First-principles data

When a HfSeTe(1 1 0) slab (#216) (11.0 Å film) is calculated with hybrid DFT (HSE06), the valence band maximum below the vacuum level is 5.57 eV.

We ran DFT (PBEsol) on the (0001) surface of Co4Cu (R-3m) (10.1 Å film) and found that its mean nearest-neighbor separation is 2.394 Å, its film thickness measured between the outermost atomic centers is 8.023 Å and its shortest interatomic distance is 2.378 Å.

We ran optB88-vdW on In$_3$Mg$_3$PdRh$_2$ (#189) and found that its electronic density of states near the Fermi level (within about 0.4 eV) is 0.442 states/eV per atom.

We ran r2SCAN+D3(BJ) on a Se atom occupying a S lattice site (site 3 of 6) in HfS$_6$SnTa (#156) (1 in 24) and found that its electronic density of states near the Fermi level (within about 0.4 eV) is 0.230 states/eV per atom.

When Ni$_2$PdSi$_4$ (#8) is calculated with DFT (PBEsol), the reflectance R at λ = 589 nm is 51.99 %, the refractive index at a wavelength of 589 nm is 3.623, the absorption index k at 589 nm is 2.969, the refractive index at a wavelength of 193 nm is 1.516 and the absorption index k at 193 nm is 2.443.

We ran hybrid DFT (HSE06) on a vanadium atom occupying a Ti lattice site in A15 PdTi$_3$ (1 in 24) and found that its electronic density of states near the Fermi level (within about 0.4 eV) is 0.817 states/eV per atom.

We ran PET-OMAD-S+D3(BJ) (machine-learned potential) on Sc2Se3 (P-3m1) and found that its volume is 22.1 Å3/atom.

When GdNi$_2$ (#227) is calculated with PBEsol+DMFT, the largest long-lived d-shell local moment in the paramagnetic state is 0.052 Bohr magnetons and the largest instantaneous d-shell magnetic moment is 1.025 Bohr magnetons.

We ran hybrid DFT (HSE06) on a Rh atom occupying a Ta lattice site in M'-yttrium tantalate (#13) (1 in 4) and found that its calculated occupied-unoccupied gap is 1.719 eV, its net spin magnetisation per cell is 2 Bohr magnetons and its largest single-site spin moment (m$_{max}$) is 0.982 Bohr magnetons.

We ran MACE-MPA-0 (machine-learned potential) on C$_2$GeHf$_4$Si (#187) and found that its ΔE$_f$ is -0.84 eV atom⁻¹.

When a Ta atom occupying a W lattice site (site 2 of 2) in NbO$_8$TiW$_2$ (#25) (1 in 4) is calculated with optB86b-vdW, the electronic density of states near the Fermi level (within about 0.4 eV) is 0.445 states/eV per atom.

We ran DFT (PBEsol) on Al$_5$GaMn$_2$ (#65) and found that its ΔE$_f$ is -0.18 eV atom⁻¹.

We ran BLYP on Ag$_2$V$_3$ (#139) and found that its calculated electronic band gap is 0.00 eV.

When C$_3$GeSi$_3$Sn (#156) is calculated with PET-OMAD-S (machine-learned potential), the bulk modulus B is 138 GPa.

We ran r2SCANh on BiS$_5$Sc$_3$Se (#11) (remark: doubtful: it includes the strain energy of another functional's geometry) and found that its E$_{mix}$ (ref. Sc$_3$BiS$_6$ and Sc$_3$BiSe$_6$, both P21/m) is 0.297 meV/atom.

We ran optB88-vdW on SrTl$_3$ (#221) and found that its electronic density of states near the Fermi level (within about 0.2 eV) is 0.634 states/eV per atom and its ⟨v$_F$⟩ is 8.160 10⁵ m/s.